DFT results

According to evGW0@PBEsol, monoclinic Pb$_{2}$YSbO$_{6}$ [C2/m] has a computed largest energy gap near the Fermi level of 3.057 eV and a computed electronic gap between occupied and empty levels of 3.057 eV.
According to hybrid DFT (HSE06), orthorhombic CrZr$_{2}$N$_{3}$ [Immm] has a magnetic moment per atom of 0.45 μB/atom.
According to hybrid DFT (HSE06), the (100) surface plane of tetragonal Cu$_{8}$P [I4/mmm] (7.6 Å slab) (remark: doubtful: it includes the strain energy of another functional's geometry) has a surface formation energy of 1.25 J/m².
At the DFT (r2SCAN) level, Y2IrNiAl [Imm2] shows a formation energy per atom of -0.78 eV atom⁻¹.
At the SG4 level, the (0001) surface plane of rhombohedral Ni$_{3}$Ge$_{2}$ [R$\bar{3}$m] (12.2 Å slab) (remark: doubtful: it includes the strain energy of another functional's geometry) shows a surface formation energy of 1.65 J/m².
At the HSEsol+SOC level, a (11-20) film of RaO (about 12 Å thick, with Sr for the outermost Ra) shows an E$_{vac}$ − E$_{CBM}$ of 0.69 eV.
According to hybrid DFT (HSE06), orthorhombic AlLaCa$_{2}$N [Cmmm] has a mean atomic volume of 24.7 Å^3/atom.
According to hybrid DFT (HSE06), LaBiAl2O6 [R32] has a computed largest energy gap near the Fermi level of 3.886 eV and a computed electronic gap between occupied and empty levels of 3.886 eV.
According to HISS, a nanosheet of monoclinic V$_{2}$PtTe$_{6}$ [C2/m] (1L nanosheet) has a computed energy gap of 0.00 eV.
At the DFT (r2SCAN) level, a neutral V$_{Pt}$ center (next to 12 Mo) in monoclinic Pt$_{3}$Mo$_{8}$W [P2/m] (calculated in a cell of 24 atoms) shows an average outward displacement of the defect's nearest neighbors of -0.048 Å and a largest displacement of a host atom of 0.101 Å.
According to DFT (r2SCAN), monoclinic ThLi$_{2}$Rb$_{2}$O$_{4}$ [C2/m] has a formation energy per atom of -2.48 eV atom⁻¹.
At the DFT (LDA) level, orthorhombic RhCr [Cmmm] shows an average DOS within approximately ±0.2 eV of the Fermi level of 1.057 states/eV per atom and an avg. Fermi velocity v$_{F}$ of 2.722 10⁵ m/s.
At the MGGAC level, the (100) surface plane of tetragonal NiPt$_{2}$W [I4/mmm] (3.8 Å slab) shows a computed energy gap of 0.00 eV.
According to DFT (PBEsol), tetragonal TaCu$_{2}$LiSe$_{4}$ [P$\bar{4}$2m] (remark: doubtful) has a directionally averaged hole effective mass (harmonic mean) of 0.658 m_0.
At the HSE12s level, the (110) surface plane of cubic MgBaGe [P2$_{1}$3] (5.1 Å slab) shows a computed energy gap of 0.67 eV.
At the PET-OMat-S (machine-learned potential) level, a Ni$_{Ag}$ center in cubic ZnAg$_{4}$La [F$\bar{4}$3m] (1-in-16 replacement) shows an energy of substitution of 0.34 eV.
According to MACE-MPA-0 (machine-learned potential), tetragonal CuNi$_{2}$Ru [P4/mmm] has an elastic stiffness coefficient c$_{44}$ of 119.8 GPa, a Poisson's ratio ν$_{H}$ in the Hill approximation of 0.297, a longitudinal wave velocity of the polycrystalline aggregate of 5.604 km s⁻¹, a S-wave velocity of the polycrystalline material of 3.010 km s⁻¹ and a Debye temperature from elastic constants of 436.6 K.
At the DFT (r2SCAN) level, the (100) surface plane of tetragonal WFr$_{2}$OCl$_{5}$ [I4mm] (7.1 Å slab) shows a computed energy gap of 0.00 eV.
According to HISS, monoclinic Ni$_{8}$PtCo$_{2}$ [C2/m] has an average DOS within approximately ±0.4 eV of the Fermi level of 0.272 states/eV per atom.
According to r2SCAN+D3(BJ)-ATM, F substituting for O in Zr6NO [P-31c] (1 in 4) has an energy of substitution of 1.77 eV.
According to DFT (PBEsol), Pd substituting for Ta in TaSi2 [P3112] (1 in 9) has an average DOS within approximately ±0.4 eV of the Fermi level of 0.304 states/eV per atom.
According to DFT (r2SCAN), the (11$\bar{2}$0) surface plane of hexagonal InCuSc [P6$_{3}$/mmc] (6.7 Å slab) has an average distance from each atom to its closest neighbor of 2.711 Å, a vertical distance between the film's topmost and bottommost nuclei of 4.901 Å and a minimum interatomic distance of 2.543 Å.
According to DFT (PBEsol), monoclinic Sc$_{3}$SiTe$_{2}$ [C2/m] has a Debye temperature from elastic constants of 344.4 K.
According to hybrid DFT (HSE06), a neutral Li interstitial in Ba4PbSn3O12 [Im-3m] (40-atom cell, from the pure elements) (remark: doubtful: it includes the strain energy of another functional's geometry) has a formation energy of -0.07 eV.